With r2SCAN+rVV10, we obtain for C19H14Cl2N2O in P-1 an electron effective mass m_e* (13° off the b-axis) of 4.3 mₑ, an electron effective mass at 6° from [1−11] of 12 mₑ and an electron effective mass at 16° from [10−1] of 26 mₑ.